Calculations on the formation of SiH2Cl* and an adsorbed chlorine atom from SiH2Cl2* on silicon-terminated C49-type TiSi2(021) (Miller indices for a < c < b) with RPBE//rev-vdW-DF2 (remark: DFT didn't follow the whole path) yield an ETS − E(gas-phase reactant) of 0.99 eV. With LC-ωPBE-D3(BJ)/SMD//B3LYP-D4 with no outer waters, we obtain for the aqueous conversion of [Hg(C3H3O4)(OH)(H2O)2] (distorted seesaw, singlet, ligand bound by 1 carboxyl O, protonated at carboxyl O) to [Hg(C3H3O4)(OH)] (linear, singlet, ligand bound by 1 carboxyl O, protonated at carboxyl O) (balanced by liquid water; ligand, in any protonation state: malonate) (remark: not checked against measurements) a ΔG° at 25 °C of -21.2 kJ mol⁻¹. With B2GP-PLYP-D3(BJ)//ωB97X-D3(BJ), we obtain for the gas-phase dissociation GeMeF3 → GeF3 + CH3 (remark: not checked against measurements) a D_0 of 3.66 eV. Calculations on InAs (F-43m) with a substitutional boron concentration of 1.1×10²¹ cm⁻³ (6.25% of the indium sublattice) (neutral dopant repeated periodically, cell clamped at the dopant-free r2SCAN+rVV10 lattice, SO coupling ignored) with HSE06 on r2SCAN geometries (remark: not checked against measurements) yield a host-core-aligned shift of the valence band maximum (VBM) with doping of -0.003 eV, an unfolded spectral weight of the valence band maximum of 91 %, a VBM weight on B of 0.8 %, a doping-induced conduction band edge shift (aligned at the host cores) of -0.198 eV, an unfolded spectral weight of the conduction band minimum of 95 % and a boron character of the conduction band edge of 3.5 %.